BGa<sub>3</sub>P<sub>4</sub> [P-43m, #215] was studied in PBE+D3 (remark: doubtful: it includes the strain energy of another functional's geometry), where its ΔH<sub>mix</sub> relative to BP (F-43m) and GaP (F-43m) equals 144.3 meV per atom.